nitrogen–chlorine neutral-atom pair in isolation, lowest state found, E(AB) − E(A) − E(B) by scalar-relativistic PBE0 (remark: not checked against measurements) → pair potential V(r) at r = 1.4 Å -2.268 eV
a-In–Ga–Zn–O with cation ratio In:Ga:Zn = 4:2:3, O atom (neighbours In at 2.07 Å (which has 5 O), In at 2.09 Å (4 O), In at 2.20 Å (6 O); 2.55 Å from the defect) at an O vacancy holding one H (charge +1; as H on metal; the missing O was bonded to 3 In; nearest metals In at 2.1 Å, In at 2.2 Å, In at 2.4 Å, In at 3.1 Å and In at 3.2 Å) by HSE06 on r²SCAN geometries (remark: such values missed their lab check; a learned potential made the glass) → electric quadrupole coupling constant C_Q of the O-17 nucleus 6.68 MHz, EFG tensor asymmetry 0.66